First-principles data

Formula, Space group, Method, Result
monoclinic NaMgPd3Pt3AlSi3, Cm, r2SCAN, theoretical density 8.86 g/cc; signed distance to the hull of all other phases (positive above) 84 meV per atom; E_coh 4.85 eV/atom; DOS at the Fermi level 0.31 per eV per atom
cubic RbNbO3, Pm-3m, r²SCAN+rVV10, theoretical density 5.74 g/cc; signed distance to the hull of all other phases (positive above) 17 meV per atom; E_coh 5.98 eV/atom
Fe6GaGe, Fm-3m, r2SCAN, theoretical density 8.16 g/cc; signed distance to the hull of all other phases (positive above) -2 meV per atom; E_coh 4.44 eV/atom; DOS at the Fermi level 0.43 per eV per atom
rhombohedral Li3NiFeSc3O8, R-3m, r²SCAN+U, theoretical density 4.16 g/cc; signed distance to the hull of all other phases (positive above) 58 meV per atom